Computed values

trigonal MgBe2N2 (space group P-3m1, trigonal) / DFT (r2SCAN) / bulk modulus B0: 198 GPa
monoclinic BaAg2SiTe2Se2 (space group C2, monoclinic) / r²SCAN+rVV10 / bulk modulus B0: 33 GPa
Pd3Pt6Ag (space group P-3m1) / DFT (r2SCAN) / bulk modulus B0: 218 GPa
monoclinic FePSe (space group P2_1/c, monoclinic) / DFT (r2SCAN) / bulk modulus B0: 150 GPa